1. Ca2PtN2 (calcium platinum nitride) (Immm): HSE06 hybrid DFT density-of-states mass of the holes in HSE06 2.10 mₑ, complexity factor of the holes in HSE06 5.0, hole mass in HSE06, in the lightest direction 0.44 mₑ, hole mass in HSE06, in the heaviest direction 2.13 mₑ, least vertical distance from the holes' band to the next, near its edge, in HSE06 1.30 eV, assured complexity factor of the holes in HSE06 1.2
2. Cd5Se4S (P3m1): HSE06 with spin-orbit coupling where it matters, at 300 K density-of-states mass of the holes in HSE06 0.63 mₑ
3. Sr2Zn3O5 (Immm): HSE06 with spin-orbit coupling where it matters, at 300 K density-of-states mass of the holes in HSE06 4.05 mₑ, density-of-states mass of the electrons in HSE06 0.34 mₑ
4. InGeS (R-3m): HSE06 with spin-orbit coupling where it matters, at 300 K density-of-states mass of the holes in HSE06 0.91 mₑ